First-principles data

Within r²SCAN+rVV10, for the best-conducting or the mean polarisation, CaTeBrF (P21/m, #11) is found to have an energy of the lowest plasmon for the best-conducting or the mean polarisation of 1.44 eV.

Li2CuSn intermetallic (F-43m, #216) was studied in r²SCAN, for the best-conducting or the mean polarisation, where its energy of the lowest plasmon for the best-conducting or the mean polarisation equals 2.26 eV.

Y2PtZn (Fm-3m) (wavelength: 633, thickness: 10) was studied in PBEsol, for the best-conducting or the mean polarisation, where its energy of the lowest plasmon for the best-conducting or the mean polarisation equals 11.98 eV.

Within r²SCAN, for the best-conducting or the mean polarisation, BaMgBi2 intermetallic (I4/mmm, #139) (wavelength: 633, thickness: 10) is found to have an energy of the lowest plasmon for the best-conducting or the mean polarisation of 1.64 eV.

Within r²SCAN, for the best-conducting or the mean polarisation, lithium thallium antimonide (LiTlSb2) (P4/mmm, #123) is found to have an energy of the lowest plasmon for the best-conducting or the mean polarisation of 11.97 eV.

Sr2Mg2Rh intermetallic (P21/m, #11) (wavelength: 633, thickness: 10) was studied in PBEsol, for the best-conducting or the mean polarisation, where its energy of the lowest plasmon for the best-conducting or the mean polarisation equals 7.02 eV.

SrIrB (P-6m2) was studied in r²SCAN, for the best-conducting or the mean polarisation (remark: above a zero of ε1 at 0.30 eV that is too damped to count), where its energy of the lowest plasmon for the best-conducting or the mean polarisation equals 8.33 eV.

Li2MgIn intermetallic (F-43m, #216) was studied in r²SCAN, for the best-conducting or the mean polarisation, where its energy of the lowest plasmon for the best-conducting or the mean polarisation equals 1.72 eV.

hafnium indium carbide (Hf3InC) (Pm-3m, #221) (wavelength: 633, thickness: 10) was studied in PBEsol, for the best-conducting or the mean polarisation, where its energy of the lowest plasmon for the best-conducting or the mean polarisation equals 16.59 eV.

platinum zinc germanide (Pt4Zn3Ge5) (P-4m2, #115) was studied in r²SCAN, for the best-conducting or the mean polarisation, where its energy of the lowest plasmon for the best-conducting or the mean polarisation equals 16.89 eV.

Au5Ga4Sb3 (R-3m) (wavelength: 633, thickness: 10) was studied in PBEsol, for the best-conducting or the mean polarisation, where its energy of the lowest plasmon for the best-conducting or the mean polarisation equals 12.96 eV.

Within r²SCAN+rVV10, for the best-conducting or the mean polarisation, YInTe (P4/nmm) is found to have an energy of the lowest plasmon for the best-conducting or the mean polarisation of 1.71 eV.

Within r²SCAN, for the best-conducting or the mean polarisation, Ca3Pt intermetallic (P6322, #182) (remark: above a zero of ε1 at 3.35 eV that is too damped to count) is found to have an energy of the lowest plasmon for the best-conducting or the mean polarisation of 10.17 eV.

Within r²SCAN, for the best-conducting or the mean polarisation, titanium tungsten phosphide (TiWP2) (Imm2, #44) is found to have an energy of the lowest plasmon for the best-conducting or the mean polarisation of 21.74 eV.

potassium telluride (KTe3) (Cmcm, #63) was studied in r²SCAN+rVV10, for the best-conducting or the mean polarisation, where its energy of the lowest plasmon for the best-conducting or the mean polarisation equals 5.09 eV.

Within PBE, for the best-conducting or the mean polarisation, Ta3W5ReRu intermetallic (P4mm, #99) (wavelength: 633, thickness: 10) is found to have an energy of the lowest plasmon for the best-conducting or the mean polarisation of 15.03 eV.